Computed values

RPBE ΔSCF on r2SCAN+rVV10 geometries run on bare, unpassivated NiSi(010) (space group No. 62, Pnma setting, b shortest), Cl atom (in BCl2; bonded to B, and to Ni of the surface) of reacted BCl3 (split into BCl2 (on Ni and Si) and Cl (on Si)), surface concentration Γ = 0.89 nm⁻² (remark: not checked against measurements; the thin slab distorts; the surface is metastable, as it has a lower form; other products may be lower) finished: chemical shift of the chlorine 2p3/2 binding energy relative to chlorine bonded to boron in BCl3 vapour, corrected by adding the work function of the adsorbate-free surface = -3.57 eV
ωB97M-V//ωB97X-D3(BJ) run on polar dissociation of an isolated LaCl2(NCO) molecule to LaCl(NCO)⁺ and Cl⁻ by electron impact (remark: not checked against measurements) finished: thermochemical threshold at 0 K = 7.55 eV
r2SCAN run on α-alumina, migration of the N_O–V_O pair, path: the lowest for long-range travel, charge +1 (remark: a rival form or path lies close; not checked against measurements) finished: pressure derivative of the migration barrier, dE_m/dP = 6.1 Å3, biaxial strain sensitivity of the activation energy for migration, (001) plane, tension positive = -263 meV/%, lowest (signed) strain coefficient of the migration energy among orientations, under uniaxial tension along [100] = -116 meV/%, max. dE_m/dε over orientations (uniaxial stress ∥ [100], tensile ε > 0) = -49 meV/%
optB88-vdW//rev-vdW-DF2 run on AlHF2 adsorbate on the Al/Ni-terminated NiAl(110) facet (remark: the same calculation in rev-vdW-DF2 missed its lab check on binding energies) finished: ΔG_ads (harmonic approximation, 200 °C, 10 Pa) = -0.56 eV, ΔG_ads (harmonic approximation, 300 °C, 10 Pa) = -0.30 eV, ΔG_ads (harmonic approximation, 400 °C, 10 Pa) = -0.04 eV
r2SCAN on r2SCAN+rVV10 geometries run on pristine surface of amorphous InGaZnO4, surface O atom (bonded to Ga, and to C of the adsorbate; 0.2 Å above the adsorbate-free surface's top heavy atom) beside intact adsorbed CO, surface concentration Γ = 0.86 nm⁻² (remark: one small patch, and a learned potential made the glass; a bond of the surface opens) finished: ground-state q_Bader(O) = -1.18 e, Bader charge of O with the core hole (hole charge included) = -0.70 e
ωB97M-V//ωB97X-D3(BJ) run on the gas-phase dissociative ionization e⁻ + AlEtCl → AlEt⁺ + Cl + 2 e⁻ (remark: not checked against measurements) finished: thermochemical threshold at 0 K = 11.00 eV
r2SCAN+rVV10 with HSE06 band edges run on h-BN (space group P63/mmc), Gd on B's site, with the pure elements as reservoirs (remark: not converged with the cell's size; the guest's 4f shell is frozen; not checked against measurements) finished: midgap formation energy = 3.52 eV, most stable charge state with the Fermi level at midgap = 0.00 e
HSE06 on r2SCAN geometries run on amorphous oxide of In and Ga in the atomic ratio 3:1, In atom (bonded to 5 O and 1 H; to 6 O without the defect; 2.03 Å from the defect) at an O vacancy holding two H (charge 0; as two H on metals; the missing O was bonded to 3 In; nearest metals In at 1.9 Å, In at 2.1 Å, In at 2.1 Å, In at 3.7 Å and In at 3.7 Å) (remark: such values missed their lab check, which had only other elements; a learned potential made the glass) finished: ¹¹⁵In NQCC (C_Q) = -143 MHz
a collision-limit estimate on ωB97M-V//PBE0-D3(BJ) run on gas-phase reaction Hf(OMe)3(OiPr) → Hf(OMe)3 + OiPr (remark: not checked against measurements) finished: log₁₀ of the upper-bound high-pressure-limit rate coefficient in s⁻¹ at 200 °C = -33.6, log₁₀ of the upper-bound high-pressure-limit rate coefficient in s⁻¹ at 300 °C = -24.0, log₁₀ of the upper-bound high-pressure-limit rate coefficient in s⁻¹ at 400 °C = -17.2
HSE06 run on α-quartz silica (space group P3221), silver-for-silicon substitution, chemical potentials referenced to the elemental phases (remark: not checked against measurements) finished: formation energy at the VBM for charge state -3 = 27.09 eV
detailed balance with unit sticking on optB88-vdW//rev-vdW-DF2 run on Al(C2H5)F2 adsorbed on Al/Co-terminated CoAl(110) (remark: the same calculation in rev-vdW-DF2 missed its lab check on binding energies) finished: log10 of the desorption rate constant in s⁻¹ at 200 °C = -1.0, log10 of the desorption rate constant in s⁻¹ at 300 °C = 2.3, log10 of the desorption rate constant in s⁻¹ at 400 °C = 4.5
PBE0-D3(BJ)//ωB97X-D3(BJ) run on gas-phase dissociative ionization e⁻ + InMe2(NCO) → InMe(NCO) + CH3⁺ + 2 e⁻ (remark: not checked against measurements) finished: thermochemical threshold at 0 K = 12.56 eV